First-principles data

* α-quartz SiO₂, defect pair of an interstitial H atom and interstitial O, charge 0, spin 1/2, about C1 symmetry, nucleus: O with 2 Si at 1.64 to 1.68 Å, 2.08 Å from the atom with the most spin: HSE06 hybrid DFT ¹⁷O HFC principal value A_ii (lowest in magnitude) 14.2 MHz, ¹⁷O principal hyperfine coupling constant (middle by magnitude) 14.7 MHz, oxygen-17 hyperfine interaction tensor eigenvalue farthest from zero -119 MHz, core contribution to the ¹⁷O Fermi contact term 37.5 MHz